{"compound": "bare TiN(100)", "system": "reaction SiMe2Cl2 → SiMe2Cl* + Cl* (SiMe2Cl2 = dichlorodimethylsilane), 1.16 nm² cell, gas at 10 Pa", "method": "transition-state theory on rev-vdW-DF2//r²SCAN+rVV10", "remark": "this method missed its lab check on sticking probabilities; a lower path may exist; the product can fall back, so it assumes a further step that takes 1 s", "base-10 logarithm of the per-site net rate in s⁻¹ at 150 °C, assuming no competing reactions": 1.7, "base-10 logarithm of the per-site net rate in s⁻¹ at 250 °C, assuming no competing reactions": -0.5, "base-10 logarithm of the per-site net rate in s⁻¹ at 350 °C, assuming no competing reactions": -2.6, "base-10 logarithm of the per-site net rate in s⁻¹ at 450 °C, assuming no competing reactions": -4.0}
{"compound": "amorphous SiO2 surface with an OH density of 4.1 nm⁻²", "system": "reaction O-H* + Ru(EtCp)2 → O-Ru(EtCp)* + EtCpH (Ru(EtCp)2 = bis(ethylcyclopentadienyl)ruthenium) at a full inhibitor layer of trimethoxy(propyl)silane (bound by Si(nPr)(OMe)3 + H* → SiC5H13O2* + CH4O; 2.8 per nm²), less one molecule per cell,, 1.45 nm² periodic slab, gas held at 10 Pa", "method": "transition-state theory on optB88-vdW//r²SCAN+rVV10", "remark": "not checked against measurements; one patch of a glass that a learned potential made; the slab has a lower form; with estimated vibrations", "base-10 logarithm of the per-site net rate in s⁻¹ at 150 °C, assuming no competing reactions": -19.4, "base-10 logarithm of the per-site net rate in s⁻¹ at 250 °C, assuming no competing reactions": -15.5, "base-10 logarithm of the per-site net rate in s⁻¹ at 350 °C, assuming no competing reactions": -13.0}
{"compound": "amorphous HfO2 with 6.7 OH per nm²", "system": "reaction Ru(tmm)(CO)3 → Ru(tmm)(CO)2* + CO (Ru(tmm)(CO)3 = tricarbonyl(trimethylenemethane)ruthenium), 1.19 nm² cell, gas at 10 Pa", "method": "transition-state theory on HSE06-D3(BJ)//r²SCAN+rVV10", "remark": "r2SCAN+rVV10 missed its lab check on sticking probabilities; one patch of a glass that a learned potential made; with estimated vibrations", "base-10 logarithm of the per-site net rate in s⁻¹ at 150 °C, assuming no competing reactions": -9.7, "base-10 logarithm of the per-site net rate in s⁻¹ at 250 °C, assuming no competing reactions": -7.9, "base-10 logarithm of the per-site net rate in s⁻¹ at 350 °C, assuming no competing reactions": -6.7, "base-10 logarithm of the per-site net rate in s⁻¹ at 450 °C, assuming no competing reactions": -5.8}
{"compound": "amorphous Si3N4 with surface densities of 4.3 NH2 and 4.3 NH per nm²", "system": "reaction C3H7Cl2Si* + H2 → C3H8Cl2Si + H* at a full inhibitor layer of trichloro(propyl)silane (bound by Si(nPr)Cl3 + H* → SiC3H7Cl2* + HCl; 2.6 per nm²), 1.16 nm² periodic slab, gas held at 10 Pa", "method": "transition-state theory on optB88-vdW//r²SCAN+rVV10", "remark": "r2SCAN+rVV10 missed its lab check on layers' densities and losses; a higher saddle may lie on the way; its edge-sharing tetrahedra may be unusually reactive; one patch of a glass that a learned potential made; the loss may only thin the layer; the slab has a lower form", "base-10 logarithm of the per-site net rate in s⁻¹ at 150 °C, assuming no competing reactions": -22.3, "base-10 logarithm of the per-site net rate in s⁻¹ at 250 °C, assuming no competing reactions": -17.5, "base-10 logarithm of the per-site net rate in s⁻¹ at 350 °C, assuming no competing reactions": -14.3, "base-10 logarithm of the per-site net rate in s⁻¹ at 450 °C, assuming no competing reactions": -12.0}
{"compound": "clean (0001) surface of ruthenium", "system": "reaction [C4H9S]* + MoO2Cl2 → Cl* + [C4H9S]MoO2Cl* at a full inhibitor layer of butanethiol (bound by BuSH → C4H9S* + ½ H2; 5.7 per nm²), 1.57 nm² periodic slab, gas held at 10 Pa", "method": "transition-state theory on r²SCAN+rVV10", "remark": "not checked against measurements; from a constrained structure, not a true saddle; the separated products may be too high; the top may be a constrained point on the way into the layer; with estimated vibrations", "base-10 logarithm of the per-site net rate in s⁻¹ at 250 °C, assuming no competing reactions": -19.5, "base-10 logarithm of the per-site net rate in s⁻¹ at 400 °C, assuming no competing reactions": -15.2, "base-10 logarithm of the per-site net rate in s⁻¹ at 550 °C, assuming no competing reactions": -12.5}
{"compound": "clean (110) surface of molybdenum", "system": "reaction Mo(cht)(CO)3 → Mo(cht)(CO)2* + CO* (Mo(cht)(CO)3 = tricarbonyl(cycloheptatriene)molybdenum) at a full inhibitor layer of acetylacetone (enol) (bound by Hacac → C5H7O2* + ½ H2; 3.3 per nm²), less one molecule per cell,, 1.54 nm² periodic slab, gas held at 10 Pa", "method": "transition-state theory on rev-vdW-DF2//r²SCAN+rVV10", "remark": "not checked against measurements; a higher saddle may lie on the way; a spectator ligand has slipped on or left its metal; no saddle was found; the product can fall back, so it assumes a further step that takes 1 s; the products lie above the transition state; with estimated vibrations", "base-10 logarithm of the per-site net rate in s⁻¹ at 150 °C, assuming no competing reactions": -7.1, "base-10 logarithm of the per-site net rate in s⁻¹ at 250 °C, assuming no competing reactions": -9.0, "base-10 logarithm of the per-site net rate in s⁻¹ at 350 °C, assuming no competing reactions": -10.2}
{"compound": "amorphous Al2O3 with 7.2 OH per nm²", "system": "reaction O-H* + HfCl4 → O-HfCl3* + HCl at a full inhibitor layer of acetic acid (bound by AcOH + OH* → C2H3O2* + H2O; 5.4 per nm²), less one molecule per cell,, 1.11 nm² cell, gas at 10 Pa", "method": "transition-state theory on r²SCAN+rVV10", "remark": "not checked against measurements; one patch of a glass that a learned potential made; the reference layer relaxed to a lower form; the slab has a lower form; with estimated vibrations", "base-10 logarithm of the per-site net rate in s⁻¹ at 150 °C, assuming no competing reactions": -9.9, "base-10 logarithm of the per-site net rate in s⁻¹ at 250 °C, assuming no competing reactions": -5.5, "base-10 logarithm of the per-site net rate in s⁻¹ at 350 °C, assuming no competing reactions": -2.8}
{"compound": "clean (111) surface of platinum", "system": "reaction Hf(NMe2)4 → Hf(NMe2)3* + NMe2* (Hf(NMe2)4 = tetrakis(dimethylamido)hafnium) at a full inhibitor layer of trimethoxy(propyl)silane (bound by Si(nPr)(OMe)3 → SiC6H15O3* + ½ H2; 1.8 per nm²), 1.67 nm² periodic slab, gas held at 10 Pa", "method": "transition-state theory on r²SCAN+rVV10", "remark": "not checked against measurements; an unconfirmed saddle; the product can fall back, so it assumes a further step that takes 1 s; with estimated vibrations", "base-10 logarithm of the per-site net rate in s⁻¹ at 150 °C, assuming no competing reactions": -12.1, "base-10 logarithm of the per-site net rate in s⁻¹ at 250 °C, assuming no competing reactions": -13.3, "base-10 logarithm of the per-site net rate in s⁻¹ at 350 °C, assuming no competing reactions": -14.1}
{"compound": "amorphous WO3 with 4.1 OH/nm² (model of the native oxide on W)", "system": "reaction [C4H12NSi]H* + MoCl5 → [C4H12NSi]MoCl4* + HCl at a full inhibitor layer of bis(dimethylamino)dimethylsilane (bound by SiMe2(NMe2)2 + 2 H* → SiC4H13N* + C2H7N; 2.0 per nm²), less one molecule per cell,, 1.46 nm² periodic slab, gas held at 10 Pa", "method": "transition-state theory on optB88-vdW//r²SCAN+rVV10", "remark": "not checked against measurements; from a constrained structure, not a true saddle; one patch of a glass that a learned potential made; with estimated vibrations", "base-10 logarithm of the per-site net rate in s⁻¹ at 250 °C, assuming no competing reactions": -21.1, "base-10 logarithm of the per-site net rate in s⁻¹ at 400 °C, assuming no competing reactions": -13.7, "base-10 logarithm of the per-site net rate in s⁻¹ at 550 °C, assuming no competing reactions": -10.9}